Calculated properties

Compound, Space group, Case, Functional, Remark, Result
surface dissociation step C2H4(ad) → 2 CH2(ad) on nickel(111), -, -, optB88-vdW//rev-vdW-DF2, not checked against measurements, reaction energy (each species adsorbed separately) 0.50 eV
rutile TiO2 with 2 Al for Ti and 1 O vacancy in 8 formula units, -, "lowest arrangement found, (110) film strained 50% of the way to the lattice of MoO2, space group Cm, the ideal rutile cell's axes a ≤ b, single domain at 0 K and fixed strain", DFT-PBEsol, "the same calculation in r2SCAN+rVV10 missed its lab check; the cell is polar, so this may be a frozen ferroelectric's response; undoped rutile TiO2 comes out much too soft", lowest principal static permittivity 33.2; middle principal static permittivity 47.7; highest principal static permittivity 113
oxygen adatom on a clean silver (111) surface, -, coverage 0.87 per nm², vdW-DF2, -, shortest bond from adsorbate O to surface Ag 2.18 Å
gas-phase dissociation ZrCp(NH2)2 → Zr(NH2)2 + Cp, -, -, ωB97M-V//ωB97X-D3(BJ), not checked against measurements; a ground state's spin is unsure; spin-contaminated, bond dissociation energy at 0 K 4.60 eV
"Pt(111), with a quarter layer of O in fcc hollows (2×2)", -, "reaction Ru(dmbd)(CO)3 → C9H9O3Ru* + H* (dissociative adsorption; dmbd = 2,3-dimethylbutadiene), 1.07 nm² cell", r2SCAN+rVV10, -, zero-point correction to the adsorption energy before reaction 0.00 eV
isolated slab with 8 metal-atom layers built from bulk P21/c ZrO2 in the (011) orientation, -, with 5 H2O taken up on each face per 38 Å² cell, LDA on r2SCAN+rVV10 geometries, not checked against measurements; some molecules are loosely bound and turn easily; sensitive to the arrangement of H, magnitude of the difference between its faces' vacuum levels 0.00 eV
H-terminated Ge(100)-(2×1) (one H per dimer atom), -, "etch step (*Ge)2GeF2 + HF(g) + H2O(g) → (*Ge)GeF3 + *GeH + H2O(g) (HF breaking the Ge-Ge back bond, with H2O as the proton's relay; once the site has reacted with 1 HF), 1.28 nm² cell", rev-vdW-DF2//r2SCAN+rVV10, not checked against measurements, "co-adsorption energy of both molecules before reaction (negative if bound) -0.93 eV; reaction energy (from the separated reactants to the separated products) 0.00 eV; reaction energy (from the separated reactants to the adsorbed products, before desorption) -0.34 eV; desorption energy of the gaseous product 0.34 eV"
GeSi3, "P-4m2, No. 115", "Bi_Ge center, an ordered alloy, with the pure elements as reservoirs", rev-vdW-DF2 with HSE06 band edges, not checked against measurements, formation energy with Fermi level in mid gap 1.47 eV; most stable charge with Fermi level in mid gap 1 e
"dissociative (e,2e) reaction of gas-phase ZnH yielding Zn⁺ and atomic H", -, -, ωB97M-V//ωB97X-D3(BJ), not checked against measurements, thermochemical threshold energy at 0 K 10.33 eV
zircon-type HfSiO4, -, "V_O-V_O pair, charge -1, spin 1/2, about C1 symmetry", hybrid DFT (HSE06), this charge is never the stable one, net spin on all the Hf atoms 0.54 electrons; net spin on all the O atoms 0.26 electrons; net spin on all the Si atoms 0.20 electrons
"Si0.5Ge0.5(100)-(2×1), with one Cl on each dimer atom", -, "etch step (*Si)2GeCl2 + Cl(g) → (*Si)GeCl3 + *Si• (Cl• breaking the Ge-Si back bond, from the Ge side; once the site has reacted with 1 Cl2), at a site where one Ge atom starts bonded to Cl at 2.14, Cl at 2.24, Si at 2.37, Si at 2.46 Å, 1.22 nm² cell", r2SCAN+rVV10, includes the strain of a crowded layer; its electronic state is in doubt; one random arrangement of the alloy; the etchant has already bound at the start; the saddle may be that of another motion, Ge-Cl distance at the transition state (a bond that the reaction forms) 2.81 Å; Ge-Si distance at the transition state (a bond that the reaction breaks) 2.56 Å; lower bound on the transition state's imaginary frequency 67 cm-1
CaZn5, "P6/mmm, No. 191", "(11-20) top surface, current in that plane and perpendicular to [0001], single crystal with fully diffuse surfaces", r2SCAN + a Boltzmann size-effect model, not checked against measurements; its bulk resistivity comes from a calculation that missed its lab check, thin-film resistivity at 295 K (5 nm thick) 30.4 μΩ cm; thin-film resistivity at 295 K (10 nm thick) 21.9 μΩ cm; thin-film resistivity at 295 K (20 nm thick) 17.7 μΩ cm
"a-InGaZnO4 (low density, 4.75 g/cc)", -, "Ga atom (bonded to 4 O at 1.82 to 1.89 Å), defect-free, quenched sample 2", r2SCAN with semicore states, such values missed their lab check; a learned potential made the glass, quadrupole coupling C_Q of ⁷¹Ga 17.5 MHz
Cu, "Fm-3m, No. 225", Fe on Cu's site at the top of the slip by 1/6[11-2] on (111), DFT (r2SCAN), not checked against measurements, "segregation energy (on the site nearest the fault plane, negative if bound) -0.011 eV; change in the fault energy per 1% of sites (estimated for a dilute random solution) -0.8 mJ/m²"
TiN, "Fm-3m, No. 225", "B_i center, most stable site, B next to 3 N and 1 Ti", DFT (r2SCAN), "rough, from a coarse k-mesh", relaxation volume 9.6 Å³
the gas-phase dissociation HfCl(NMe2) → Hf(NMe2) + Cl, -, -, r2SCAN-D4//ωB97X-D3(BJ), not checked against measurements; the spin-orbit correction may lower a closed shell slightly too much, bond dissociation energy at 0 K 5.34 eV